{"formula": "Li2MgBr4", "sg": "Cmmm", "xc": "r2SCAN+rVV10", "E_form [eV per atom]": -1.73}
{"formula": "Ag2MgSiTe4", "sg": "I-4", "xc": "r2SCAN", "electronic dielectric permittivity εel (r2SCAN meta-GGA)": 7.89}
{"formula": "CaRh4Ge2", "sg": "P42/mnm", "xc": "r2SCAN", "mean atomic volume [Å^3/atom]": 16.2}
{"formula": "NbO2F (niobium dioxide fluoride)", "sg": "Cc", "xc": "r2SCAN", "shear elastic modulus [GPa]": 43, "Young modulus [GPa]": 79}
{"formula": "Sr7Pt3", "sg": "P63mc", "xc": "r2SCAN", "shear elastic modulus [GPa]": 10, "Young modulus [GPa]": 28}
{"formula": "Ca2LaTaO6 (0 1 0) surface", "sg": "Pc", "xc": "r2SCAN", "ionisation energy [eV]": 5.96}
{"formula": "trigonal trimagnesium diarsenide", "xc": "r2SCAN", "average sound velocity vm [km s⁻¹]": 2.98, "longitudinal sound velocity along the fastest direction [km s⁻¹]": 5.85, "slowest speed of sound in any crystal direction [km s⁻¹]": 1.88, "polycrystalline acoustic impedance [MRayl]": 18.1, "minimum lattice thermal conductivity at 300 K (Cahill model) [W m⁻¹ K⁻¹]": 0.71}
{"formula": "α-dicobalt silicide", "xc": "r2SCAN+rVV10", "maximum local magnetic moment [Bohr magnetons]": 1.06, "saturation magnetisation μ_0M_s [T]": 0.57, "magnitude of the spin polarization at the Fermi level [%]": 26, "energy advantage of parallel spin alignment over the best alternative arrangement [meV per magnetic atom]": 16}